At the HSE06@PBE level, Ga4Se3S (P3m1, No. 156) shows a calculated max. energy gap near E_F of 1.691 eV and a calculated E_gap (HOMO-LUMO) of 1.691 eV.
At the PBE+D3(BJ) level, a neutral S vacancy (Va_S) in S (P3_121, No. 152) (24-atom supercell) shows a calculated max. energy gap near E_F of 0.850 eV and a calculated E_gap (HOMO-LUMO) of 0.130 eV. Measurements on undoped S (orthorhombic, Fddd) find a band gap of 2.6 eV.
According to DFT-LDA, an Ag-for-Cd substitution (Ag_Cd) (site 1 of 2) in MgCdZnO3 (Cm, No. 8) (16.7% Ag-doped) has a calculated max. energy gap near E_F of 0.247 eV and a calculated E_gap (HOMO-LUMO) of 0.083 eV.
At the r2SCAN meta-GGA level, a neutral vacant Se site (Va_Se) in Zn3SSeTe (P3m1, No. 156) (24-atom supercell) shows a calculated max. energy gap near E_F of 0.868 eV and a calculated E_gap (HOMO-LUMO) of 0.868 eV.
According to PBE0@PBE, a neutral vacant S site (Va_S) (site 6 of 6) in Cd2HgS3 (P3m1, No. 156) (36-atom supercell) has a calculated max. energy gap near E_F of 1.977 eV and a calculated E_gap (HOMO-LUMO) of 1.977 eV.
According to DFT (PBEsol), In2Ga2P3As (Pmm2, No. 25) has a calculated max. energy gap near E_F of 0.590 eV and a calculated E_gap (HOMO-LUMO) of 0.590 eV.
At the BLYP level, a neutral vacant Si site (Va_Si) (site 1 of 2) in Mg4SnGeSi2N8 (P1, No. 1) (32-atom supercell) shows a calculated max. energy gap near E_F of 1.829 eV and a calculated E_gap (HOMO-LUMO) of 0.099 eV.
At the HSE06@PBE level, a neutral As-on-B antisite in Ga3BAs4 (P-43m) (32-atom cell) shows a calculated max. energy gap near E_F of 1.004 eV and a calculated E_gap (HOMO-LUMO) of 1.004 eV.